Calculated properties

| Crystal | Space group | Method | Formation energy [eV/atom] |
|---|---|---|---|
| AcOBr | P4/nmm | r2SCAN | -3.31 |
| Zr<sub>2</sub>InN MAX phase | - | r2SCAN+rVV10 | -1.27 |